DFT results

Si2Se in P21212 / r2SCAN+rVV10 / density ρ 3.39 g/cc / energy relative to competing phases 157 meV/atom / E_coh 4.21 eV/atom
SrNb6O16 in Amm2 / r2SCAN / density ρ 5.04 g/cc / energy relative to competing phases 19 meV/atom / E_coh 6.70 eV/atom
CaSc3AsSe3 in No. 221 / PBEsol / density ρ 4.87 g/cc / energy relative to competing phases 61 meV/atom / DOS at the Fermi level 0.41 per eV per atom
Ag2BeSnS4 in No. 82 / r2SCAN / density ρ 4.61 g/cc / energy relative to competing phases 2 meV/atom / E_coh 3.61 eV/atom